Simulation summary

Ga-Zn-O in the amorphous phase (Ga:Zn at. ratio 2:1), O atom (bonded to 1 Ga and 2 Zn at 1.87 to 1.95 Å), quenched structure 8, no defects by DFT-r2SCAN (remark: such values missed their lab check; a learned potential made the glass) → quadrupole coupling C_Q of ¹⁷O 5.19 MHz, field-gradient asymmetry η 0.17